Simulation summary

At the r2SCAN+U shifted to the HSE06 gap level, CeK3Sb2O6 (#164) shows a calculated absorption threshold measured from the band-gap energy of 2.84 eV, an absorption threshold for vertical transitions at α = 10 μm⁻¹ of 5.22 eV, a linear absorption coefficient (direct transitions, 589 nm) of 0.00 per μm and an ideal PCE at 0.5 μm absorber thickness (direct transitions only) of 0.3 %.
According to r2SCAN shifted to the HSE06 gap, TiCu2Se3 (#12) has a calculated absorption threshold measured from the band-gap energy of 0.18 eV, an absorption threshold for vertical transitions at α = 10 μm⁻¹ of 1.32 eV, a linear absorption coefficient (direct transitions, 589 nm) of 33 per μm and an ideal PCE at 0.5 μm absorber thickness (direct transitions only) of 23.8 %.
According to r2SCAN shifted to the HSE06 gap + spin-orbit coupling, SnBiTlS3 (#11) has a calculated absorption threshold measured from the band-gap energy of 0.14 eV, an absorption threshold for vertical transitions at α = 10 μm⁻¹ of 1.63 eV, a linear absorption coefficient (direct transitions, 589 nm) of 33 per μm and an ideal PCE at 0.5 μm absorber thickness (direct transitions only) of 26.2 %.
At the r2SCAN+rVV10 shifted to the HSE06 gap level, Gd2Cs2SeS3 (#156) shows a calculated absorption threshold measured from the band-gap energy of 0.56 eV, an absorption threshold for vertical transitions at α = 10 μm⁻¹ of 3.55 eV, a linear absorption coefficient (direct transitions, 589 nm) of 0.00 per μm and an ideal PCE at 0.5 μm absorber thickness (direct transitions only) of 2.8 %.
At the r2SCAN shifted to the HSE06 gap level, SrHfS3 (R3c) shows a calculated absorption threshold measured from the band-gap energy of 0.07 eV, an absorption threshold for vertical transitions at α = 10 μm⁻¹ of 2.65 eV, a linear absorption coefficient (direct transitions, 589 nm) of 0.00 per μm and an ideal PCE at 0.5 μm absorber thickness (direct transitions only) of 14.6 %.
According to r2SCAN+U shifted to the HSE06 gap, Co4MgO8 (#5) has a calculated absorption threshold measured from the band-gap energy of 0.13 eV, an absorption threshold for vertical transitions at α = 10 μm⁻¹ of 2.87 eV, a linear absorption coefficient (direct transitions, 589 nm) of 0.00 per μm and an ideal PCE at 0.5 μm absorber thickness (direct transitions only) of 8.0 %.
According to r2SCAN+rVV10 shifted to the HSE06 gap, SnTlCsCl4 (#107) has a calculated absorption threshold measured from the band-gap energy of 0.00 eV, an absorption threshold for vertical transitions at α = 10 μm⁻¹ of 2.33 eV, a linear absorption coefficient (direct transitions, 589 nm) of 0.00 per μm and an ideal PCE at 0.5 μm absorber thickness (direct transitions only) of 18.0 %.
According to r2SCAN shifted to the HSE06 gap + spin-orbit coupling, Tl3YBi2Se6 (C2/m) has a calculated absorption threshold measured from the band-gap energy of 0.47 eV, an absorption threshold for vertical transitions at α = 10 μm⁻¹ of 1.61 eV, a linear absorption coefficient (direct transitions, 589 nm) of 36 per μm and an ideal PCE at 0.5 μm absorber thickness (direct transitions only) of 17.3 %.
At the r2SCAN+U shifted to the HSE06 gap level, NaMnPdO4 (Imma) shows a calculated absorption threshold measured from the band-gap energy of 0.46 eV, an absorption threshold for vertical transitions at α = 10 μm⁻¹ of 2.85 eV, a linear absorption coefficient (direct transitions, 589 nm) of 0.00 per μm and an ideal PCE at 0.5 μm absorber thickness (direct transitions only) of 10.1 %.
According to r2SCAN+rVV10 shifted to the HSE06 gap, NpCs2S2Cl2 (#139) has a calculated absorption threshold measured from the band-gap energy of 0.00 eV, an absorption threshold for vertical transitions at α = 10 μm⁻¹ of 2.37 eV, a linear absorption coefficient (direct transitions, 589 nm) of 5.7 per μm and an ideal PCE at 0.5 μm absorber thickness (direct transitions only) of 27.0 %.
According to r2SCAN+U shifted to the HSE06 gap, Ti7Fe9O24 (#1) has a calculated absorption threshold measured from the band-gap energy of 0.73 eV, an absorption threshold for vertical transitions at α = 10 μm⁻¹ of 2.91 eV, a linear absorption coefficient (direct transitions, 589 nm) of 0.58 per μm and an ideal PCE at 0.5 μm absorber thickness (direct transitions only) of 15.0 %.
At the r2SCAN+rVV10 shifted to the HSE06 gap level, Zn3AsI2Cl (Pm) shows a calculated absorption threshold measured from the band-gap energy of 0.30 eV, an absorption threshold for vertical transitions at α = 10 μm⁻¹ of 3.80 eV, a linear absorption coefficient (direct transitions, 589 nm) of 0.18 per μm and an ideal PCE at 0.5 μm absorber thickness (direct transitions only) of 14.0 %.
At the r2SCAN+rVV10 shifted to the HSE06 gap level, AlAuAt4 (#82) shows a calculated absorption threshold measured from the band-gap energy of 0.03 eV, an absorption threshold for vertical transitions at α = 10 μm⁻¹ of 3.16 eV, a linear absorption coefficient (direct transitions, 589 nm) of 0.00 per μm and an ideal PCE at 0.5 μm absorber thickness (direct transitions only) of 15.8 %.
According to r2SCAN shifted to the HSE06 gap, IrLi6O6 (#148) has a calculated absorption threshold measured from the band-gap energy of 0.05 eV, an absorption threshold for vertical transitions at α = 10 μm⁻¹ of 2.42 eV, a linear absorption coefficient (direct transitions, 589 nm) of 0.00 per μm and an ideal PCE at 0.5 μm absorber thickness (direct transitions only) of 14.0 %.
At the r2SCAN+U shifted to the HSE06 gap level, V2Ac3LiO9 (#5) shows a calculated absorption threshold measured from the band-gap energy of 0.44 eV, an absorption threshold for vertical transitions at α = 10 μm⁻¹ of 2.95 eV, a linear absorption coefficient (direct transitions, 589 nm) of 0.00 per μm and an ideal PCE at 0.5 μm absorber thickness (direct transitions only) of 5.3 %.
At the r2SCAN+rVV10 shifted to the HSE06 gap level, NpY2Rb3Se6 (#12) shows a calculated absorption threshold measured from the band-gap energy of 0.15 eV, an absorption threshold for vertical transitions at α = 10 μm⁻¹ of 4.06 eV, a linear absorption coefficient (direct transitions, 589 nm) of 0.00 per μm and an ideal PCE at 0.5 μm absorber thickness (direct transitions only) of 15.5 %.